compound & symmetry & method & total magnetic moment per atom [μ_B/atom] \\
\hline
HgZnGa$_{3}$As$_{3}$Se$_{2}$ & Cm & r²SCAN+rVV10 & 0.00 \\